DFT results

| Crystal | Case | Functional | Remark | lg θeq for molecular adsorption at 250 °C, with no reactions considered |
|---|---|---|---|---|
| amorphous MoO3 surface bearing 4.1 OH groups per square nanometer, a model of the native oxide on Mo metal | HfCl4 adsorbed on a full inhibitor layer of aniline (bound by aniline + OH* → C6H6N* + H2O; 2.7 per nm²), 1.46 nm² cell, gas at 10 Pa | transition-state theory on rev-vdW-DF2//r²SCAN+rVV10 | not checked against measurements; one patch of a glass that a learned potential made; with estimated vibrations | -3.8 |